First-principles data

## gaseous Hf(OMe)4(AsH3), name: (arsine)tetramethoxohafnium
ωB97X-D3(BJ) results
largest O-Hf-O angle: 116 degrees